First-principles data

At the DFT (r2SCAN) level, Ba2TlNbO6 (Fm-3m) shows an energy difference ΔE with respect to the I4/m phase of 3.27 meV atom⁻¹.